DFT results

Be incorporated on the C sublattice in 4H-SiC (P6$_{3}$mc, #186) (4H structure, k site of the C sublattice, defect charge -2, 1e20 defects per cm³, phonon-carrier scattering excluded, isotropic average) was studied in HSE06 (partly with r²SCAN force constants) + T-matrix and Boltzmann transport (remark: the same calculation in r2SCAN missed its lab check on dopants that give free carriers; the defect's scattering is probably a little low; the change in the bonds probably reaches beyond the atoms calculated), where its lattice thermal conductivity at 300 K (free paths limited by boundaries to 20 nm) equals 26.0 W/(m K), its lattice thermal conductivity at 300 K (free paths limited by boundaries to 100 nm) equals 60.7 W/(m K) and its lattice thermal conductivity at 300 K (free paths limited by boundaries to 1000 nm) equals 136 W/(m K).